Calculated properties

Within r2SCAN, rhombohedral CoFe3U2 (R-3m) is found to have a largest atom-resolved magnetic moment of 2.26 μB, a Js of 0.25 T and an absolute spin polarisation at the Fermi level of 53 %. Within r2SCAN, tetragonal Cr2Zr (I41/amd) is found to have a largest atom-resolved magnetic moment of 2.66 μB, a Js of 0.00 T, an absolute spin polarisation at the Fermi level of 0.00 % and a ferromagnetic stabilization energy relative to the lowest competing magnetic order of -89 meV per magnetic atom. ZnNi2SeO6 (R-3) was studied in r²SCAN+U, where its largest atom-resolved magnetic moment equals 1.66 μB, its Js equals 0.00 T and its ferromagnetic stabilization energy relative to the lowest competing magnetic order equals -3.1 meV per magnetic atom. rhombohedral Be3Ti2Si (R-3m) was studied in r2SCAN, where its largest atom-resolved magnetic moment equals 0.60 μB, its Js equals 0.00 T, its absolute spin polarisation at the Fermi level equals 0.00 % and its ferromagnetic stabilization energy relative to the lowest competing magnetic order equals -13 meV per magnetic atom. Within r2SCAN, tetragonal CuNi2Fe (P4/mmm) is found to have a largest atom-resolved magnetic moment of 3.19 μB, a Js of 1.19 T, an absolute spin polarisation at the Fermi level of 54 % and a ferromagnetic stabilization energy relative to the lowest competing magnetic order of 44 meV per magnetic atom. monoclinic Ti2GdLaO7 (P21) was studied in r²SCAN+U (remark: the magnetic order is undecided), where its largest atom-resolved magnetic moment equals 6.86 μB, its Js equals 0.30 T and its ferromagnetic stabilization energy relative to the lowest competing magnetic order equals 0.0 meV per magnetic atom. Within r²SCAN+rVV10, tetragonal MoSr3O5 (P4/mmm) is found to have a largest atom-resolved magnetic moment of 0.80 μB, a Js of 0.00 T, an absolute spin polarisation at the Fermi level of 0.00 % and a ferromagnetic stabilization energy relative to the lowest competing magnetic order of -92.8 meV per magnetic atom. Within r2SCAN, tetragonal VNb3O8 (P-4m2) is found to have a largest atom-resolved magnetic moment of 1.62 μB, a Js of 0.02 T, an absolute spin polarisation at the Fermi level of 30 % and a ferromagnetic stabilization energy relative to the lowest competing magnetic order of -21 meV per magnetic atom. Within r²SCAN+U, K3FeO4 (P212121) is found to have a largest atom-resolved magnetic moment of 2.33 μB, a Js of 0.26 T and a ferromagnetic stabilization energy relative to the lowest competing magnetic order of 2 meV per magnetic atom. Within r2SCAN, monoclinic Ir2Sr3O8 (P21/m) is found to have a largest atom-resolved magnetic moment of 0.79 μB, a Js of 0.00 T and a ferromagnetic stabilization energy relative to the lowest competing magnetic order of -21 meV per magnetic atom. cubic Ca4C (Pm-3m) was studied in r2SCAN, where its largest atom-resolved magnetic moment equals 0.44 μB, its Js equals 0.16 T and its absolute spin polarisation at the Fermi level equals 40 %. Within r²SCAN+U, triclinic CuTiO3 (copper titanate) (P-1) is found to have a largest atom-resolved magnetic moment of 0.71 μB, a Js of 0.00 T and a ferromagnetic stabilization energy relative to the lowest competing magnetic order of -5 meV per magnetic atom. Within HSE06, WMoO4 (P-1) is found to have a largest atom-resolved magnetic moment of 1.17 μB and a Js of 0.00 T. Within r²SCAN+rVV10, monoclinic Nb3TiTe3I5 (Cm) is found to have a largest atom-resolved magnetic moment of 1.13 μB and a Js of 0.00 T. MnPd6Tl (I4mm) was studied in r2SCAN (remark: the magnetic order is undecided), where its largest atom-resolved magnetic moment equals 4.22 μB, its Js equals 0.47 T, its absolute spin polarisation at the Fermi level equals 47 % and its ferromagnetic stabilization energy relative to the lowest competing magnetic order equals -1 meV per magnetic atom. triclinic Mn2Pb7Si6O21 (P-1) was studied in r2SCAN, where its largest atom-resolved magnetic moment equals 4.21 μB, its Js equals 0.00 T and its ferromagnetic stabilization energy relative to the lowest competing magnetic order equals -5 meV per magnetic atom. monoclinic Rh2GaFeO6 (Pc) was studied in r²SCAN+U, where its largest atom-resolved magnetic moment equals 3.88 μB, its Js equals 0.00 T and its ferromagnetic stabilization energy relative to the lowest competing magnetic order equals -90 meV per magnetic atom. tetragonal InLaCaLi4Te2 (P4/nmm) was studied in r2SCAN (remark: the magnetic order is undecided), where its largest atom-resolved magnetic moment equals 0.08 μB, its Js equals 0.03 T and its absolute spin polarisation at the Fermi level equals 18 %. orthorhombic ScCuO3 (Pnma) was studied in r²SCAN+U, where its largest atom-resolved magnetic moment equals 0.90 μB, its Js equals 0.00 T and its ferromagnetic stabilization energy relative to the lowest competing magnetic order equals -218 meV per magnetic atom. Within r2SCAN, monoclinic FeCaBaN2 (C2/m) is found to have a largest atom-resolved magnetic moment of 2.49 μB, a Js of 0.00 T and a ferromagnetic stabilization energy relative to the lowest competing magnetic order of -344 meV per magnetic atom. orthorhombic V3IrO8 (Pmmm) was studied in r²SCAN+U (remark: the magnetic order is undecided), where its largest atom-resolved magnetic moment equals 0.92 μB, its Js equals 0.31 T, its absolute spin polarisation at the Fermi level equals 7 % and its ferromagnetic stabilization energy relative to the lowest competing magnetic order equals 4 meV per magnetic atom. Within HSE06, monoclinic MoBO3 (C2/c) is found to have a largest atom-resolved magnetic moment of 0.97 μB and a Js of 0.00 T. Within r²SCAN+U, tetragonal VNb2O3 (P4/mmm) is found to have a largest atom-resolved magnetic moment of 1.58 μB, a Js of 0.00 T, an absolute spin polarisation at the Fermi level of 0.00 % and a ferromagnetic stabilization energy relative to the lowest competing magnetic order of -48 meV per magnetic atom. triclinic V3CrCa4O12 (P-1) was studied in r²SCAN+U, where its largest atom-resolved magnetic moment equals 2.28 μB, its Js equals 0.00 T and its ferromagnetic stabilization energy relative to the lowest competing magnetic order equals -20 meV per magnetic atom.